Pt3Pb2TeS [R3m], -1.5% uniaxial strain along [0001] by DFT-PBE -> energy relative to the unstrained cell 0.729 meV/atom, uniaxial stress, positive in tension -0.786 GPa
Mn3GaN [Pm-3m], +5.4% shear strain between [110] and [001] by MACE-MPA-0 (machine-learned potential) -> energy relative to the unstrained cell 8.029 meV/atom, shear stress 4.297 GPa
PdNiGe$_2$ [No. 31], under biaxial strain of -0.8% in the (010) plane by MACE-MPA-0 (machine-learned potential) -> energy relative to the unstrained cell 0.825 meV/atom, mean in-plane stress, positive in tension -1.101 GPa
Cu6Ir3Pt [P-6m2], -2.4% biaxial strain in the (0001) plane by DFT-PBEsol (remark: doubtful) -> energy relative to the unstrained cell 24.03 meV/atom
PbAs2S4 [Pnma], +1.5% biaxial strain in the (010) plane by DFT-PBE -> energy relative to the unstrained cell 0.744 meV/atom, mean in-plane stress, positive in tension 0.418 GPa
PbSiGe$_2$ [No. 115], +1.2% uniaxial strain parallel to [100] by DFT (LDA) -> energy relative to the unstrained cell 1.068 meV/atom, uniaxial stress, positive in tension 1.158 GPa
Zn7S4Se3 [R3m], +2.4% biaxial strain in the (0001) plane, other dimensions held by Stillinger-Weber (force field) -> energy relative to the unstrained cell 13.63 meV/atom, mean in-plane stress, positive in tension 4.149 GPa
InGaAlAs$_3$ [No. 156], +1.5% uniaxial strain parallel to [11-20] by PBE+D3(BJ) -> energy relative to the unstrained cell 1.355 meV/atom, uniaxial stress, positive in tension 1.308 GPa
Y$_3$TiO$_6$ [No. 189], under biaxial strain of +2.25% in the (0001) plane by MACE-MPA-0 (machine-learned potential) -> energy relative to the unstrained cell 6.490 meV/atom, mean in-plane stress, positive in tension 2.521 GPa
ordered Sn$_{0.2}$Ge$_{0.4}$Si$_{0.4}$ [No. 8], under biaxial strain of -2% in the (100) plane by DFT-PBEsol -> energy relative to the unstrained cell 9.637 meV/atom, mean in-plane stress, positive in tension -3.245 GPa
berlinite (AlPO4) [P3121], +3% uniaxial strain along [11-20] by DFT-PBEsol -> energy relative to the unstrained cell 1.516 meV/atom, uniaxial stress, positive in tension 1.611 GPa
PdTeSe [No. 12], +1.5% uniaxial strain parallel to [010] by PET-OMat-S (machine-learned potential) -> energy relative to the unstrained cell 1.217 meV/atom, uniaxial stress, positive in tension 1.177 GPa